First-principles data

NbCrN [P4/nmm], Sb-for-Nb substitution, 1 out of 8
functional: r2SCAN-L
DOS within ~0.4 eV of EF: 0.463 states/eV per atom

Ti4AlSiN2 [P-6m2], neutral vacant Al site, supercell size: 32 atoms
functional: HISS
DOS within ~0.4 eV of EF: 0.378 states/eV per atom

YNbAsO [P4/nmm], neutral vacant Nb site, supercell size: 32 atoms
functional: DFT (PBEsol)
DOS within ~0.4 eV of EF: 0.355 states/eV per atom

Ti6Ru5Ir [Immm]
functional: DFT (PBEsol)
DOS within ~0.4 eV of EF: 0.477 states/eV per atom
Voigt–Reuss–Hill shear modulus: 116.3 GPa
Young's modulus (Voigt–Reuss–Hill average): 300.0 GPa
Poisson's ratio νH in the Hill approximation: 0.290
longitudinal wave speed cL in a polycrystal: 6.396 km s⁻¹
vt (polycrystal): 3.478 km s⁻¹

Cr [Im-3m]
functional: r2SCAN meta-GGA
DOS within ~0.4 eV of EF: 0.692 states/eV per atom

RhNi3Al4 [P4/mmm], Cu-for-Ni substitution (site 1 of 2), 1 out of 12
functional: r2SCAN+rVV10
DOS within ~0.4 eV of EF: 0.436 states/eV per atom

YFe2Ga2C [P4/mmm], Zr-for-Y substitution, 1 out of 4
functional: r2SCAN meta-GGA
DOS within ~0.4 eV of EF: 0.537 states/eV per atom

NbMoAg2Al4 [Pmm2], Au-for-Ag substitution (next to 2 Ag, 6 Al, 2 Mo and 2 Nb), 1 out of 8
functional: DFT (PBEsol)
DOS within ~0.4 eV of EF: 0.643 states/eV per atom